DFT results

| Compound | Symmetry | System | Theory | Remark | Density of states within about 0.4 eV of the Fermi level [states/eV per atom] |
|---|---|---|---|---|---|
| H-phase AlTi2N | - | Ti-site Pb, 6.25% Pb | HSE | - | 0.322 |
| Sc2AsSb | C2/m | - | GGA-PBEsol | - | 0.226 |
| V5MnSi2 | P-4m2 | - | LDA | doubtful: the average over energy may be far from the value at the Fermi level itself, and can even change the other way | 0.894 |
| WV3 | Fm-3m, cubic | neutral missing W atom, 32-atom cell | HSE | - | 1.045 |